Simulation summary

Crystal  Space group  Theory  B0 [GPa]
TlSe₂  I4/mcm  r²SCAN+rVV10  33
CuMgTeSe₃O₁₀  P1  r²SCAN+rVV10  35
CaCu6O8  C2/m  r²SCAN+U+rVV10  109
Zn₄InAlAs₂Se₄  C2  r²SCAN  63
Ge₃₁NbTe₈Se₂₄  R3m  r²SCAN+rVV10  37
Na₄Mg₄CoBi₃  C2/m  r²SCAN  24
Li₄Mg₉Ta₂O₁₆  R-3m  r²SCAN  124
Mg₃ZnTeSe₃  P3m1  r²SCAN+rVV10  51
Rb₄KCuO₃  Immm  r²SCAN  27
GdCrAs30Te16Se32  Cm  r²SCAN+rVV10  27
MgSnN2  I41/amd  r²SCAN+rVV10  177
NdWN3  Pca21  r²SCAN  193
GaSbO₄  P2/c  r²SCAN  211
PdPt₂Ag₁₂Au₂₁  P-1  r²SCAN  142
Cr3Si4  I4/mmm  r²SCAN  222
Hg₄BeSe₅  I-4  r²SCAN+rVV10  58